First-principles data

Within DD-PBE0 on HSE06 geometries, a N interstitial (N$_\text{i}$) in c-boron nitride (charge +1, spin 1, about D2d symmetry, nucleus: B with 4 N at 1.55 to 1.59 Å, 2.87 Å from the atom with the most spin, mean of 8 alike) is found to have an a$_{iso}$(¹¹B) of 0.09 MHz, a b(¹¹B) (A∥ = a + 2b) of 0.75 MHz, a boron-11 quadrupole coupling constant (QCC) of -0.28 MHz and a net unpaired spin inside the atomic Voronoi polyhedron of 0.000 electrons.